Calculations on the (110) face of RuIrNiCu (Pmm2) (film 6.5 angstroms in thickness) with PBE yield a surface energy σ of 2.05 J/m^2.
With PBE, we obtain for the (11-20) face of IrCoSi4 (R-3m) (film 5.8 angstroms in thickness) (remark: doubtful: it includes the strain energy of another functional's geometry) a surface energy σ of 1.43 J/m^2.
With r2SCAN, we obtain for the (100) face of TaMo (Cmmm) (film 11.3 angstroms in thickness) a surface energy σ of 3.48 J/m^2.
With PBEsol, we obtain for the (11-20) face of TaNbCN (P3m1) (film 9.0 angstroms in thickness) a surface energy σ of 3.34 J/m^2.
With MACE-MPA-0 (machine-learned potential), we obtain for the (010) surface of BaNCSCl (P21/m) (4.6 Å film) a surface energy σ of 0.23 J/m^2.
With PBE, we obtain for the (11-20) face of Cd2ZnS2Se (P3m1) (film 4.1 angstroms in thickness) a surface energy σ of 0.26 J/m^2.
As measured, Cr (bcc, Im-3m) has a mean surface energy of 2.2 J/m². Calculations on the (111) face of α-Cr (film 5.7 angstroms in thickness) with r2SCAN (remark: doubtful) yield a surface energy σ of 3.84 J/m^2.
With r2SCAN, we obtain for the (11-20) surface of delta-WN (P-6m2) (5.7 Å film) (remark: doubtful: it includes the strain energy of another functional's geometry) a surface energy σ of 1.82 J/m^2.
With PBE, we obtain for the (110) surface of NbAs2 (C2/m) (6.2 Å film) (remark: doubtful: it includes the strain energy of another functional's geometry) a surface energy σ of 1.23 J/m^2.
With rev-vdW-DF2, we obtain for the (11-20) face of Re3N (P-6m2) (film 4.2 angstroms in thickness) (remark: doubtful: it includes the strain energy of another functional's geometry) a surface energy σ of 4.10 J/m^2.
With PBE, we obtain for the (100) surface of Cr3B4 (Immm) (4.4 Å film) (remark: doubtful) a surface energy σ of 3.69 J/m^2.
Calculations on the (11-20) face of YCuTe2 (P3m1) (film 4.3 angstroms in thickness) with LDA (remark: doubtful: it includes the strain energy of another functional's geometry) yield a surface energy σ of 0.61 J/m^2.
Calculations on the (100) surface of RbAuS (Cmcm) (9.9 Å film) with SevenNet-l3i5 (machine-learned potential) yield a surface energy σ of 0.12 J/m^2.
Experimentally, InAs (F-43m) has a surface energy of 0.43 J/m² (single crystal, (110) face, indentation). Calculations on the (001) face of NaCl-type InAs (film 11.3 angstroms in thickness) with PBEsol yield a surface energy σ of 0.40 J/m^2.
Calculations on the (11-20) face of Ga4AlP2As3 (R3m) (film 7.8 angstroms in thickness) with r2SCAN (remark: doubtful: it includes the strain energy of another functional's geometry) yield a surface energy σ of 0.79 J/m^2.
Calculations on the (111) face of L12 NbZn3 (film 6.8 angstroms in thickness) with PBE yield a surface energy σ of 1.86 J/m^2.